First-principles data

crystal, space group, case, theory, result
Na2BO2(OH), Pnma, calculated at 300 K, DFT (r2SCAN), intragrain lattice thermal conductivity along a for a grain size of 100 nm 2.8 W/mK; b-axis lattice thermal conductivity of a single 100 nm grain 3.3 W/mK; intragrain lattice thermal conductivity along c for a grain size of 100 nm 1.5 W/mK
CsNa2Be6(BO3)5, C2, calculated at 300 K, DFT (r2SCAN), b-axis lattice thermal conductivity of a single 100 nm grain 1.9 W/mK
LiAlB14, Imma, calculated at 600 K, DFT (r2SCAN), intragrain lattice thermal conductivity along a for a grain size of 100 nm 4.1 W/mK; b-axis lattice thermal conductivity of a single 100 nm grain 2.2 W/mK; intragrain lattice thermal conductivity along c for a grain size of 100 nm 3.5 W/mK
V2Te2O7F2, P-1, at 300 K, r2SCAN+U+rVV10, intragrain lattice thermal conductivity along a for a grain size of 100 nm 2.6 W/mK; intragrain lattice thermal conductivity along c for a grain size of 100 nm 2.5 W/mK
AgH3C5O3S, P-1, calculated at 300 K, DFT (r2SCAN), intragrain lattice thermal conductivity along a for a grain size of 100 nm 0.53 W/mK; b-axis lattice thermal conductivity of a single 100 nm grain 0.78 W/mK; intragrain lattice thermal conductivity along c for a grain size of 100 nm 0.96 W/mK
V(SO4)2, C2/m, calculated at 300 K, r2SCAN+U+rVV10, b-axis lattice thermal conductivity of a single 100 nm grain 0.73 W/mK; intragrain lattice thermal conductivity along c for a grain size of 100 nm 7.7 W/mK
RbPbPS4, P212121, calculated at 300 K, r2SCAN+rVV10, intragrain lattice thermal conductivity along a for a grain size of 100 nm 0.33 W/mK; b-axis lattice thermal conductivity of a single 100 nm grain 0.56 W/mK; intragrain lattice thermal conductivity along c for a grain size of 100 nm 0.24 W/mK
Sr2(CN2)Cl2, C2/m, calculated at 600 K, DFT (r2SCAN), intragrain lattice thermal conductivity along a for a grain size of 100 nm 2.3 W/mK; intragrain lattice thermal conductivity along c for a grain size of 100 nm 1.6 W/mK
La(SO4)Cl, P21/c, calculated at 300 K, DFT (r2SCAN), intragrain lattice thermal conductivity along a for a grain size of 100 nm 1.0 W/mK; b-axis lattice thermal conductivity of a single 100 nm grain 0.93 W/mK; intragrain lattice thermal conductivity along c for a grain size of 100 nm 0.86 W/mK
BeAlSiO4(OH), P21/c, at 300 K, DFT (r2SCAN), intragrain lattice thermal conductivity along a for a grain size of 100 nm 14 W/mK; b-axis lattice thermal conductivity of a single 100 nm grain 8.4 W/mK; intragrain lattice thermal conductivity along c for a grain size of 100 nm 14 W/mK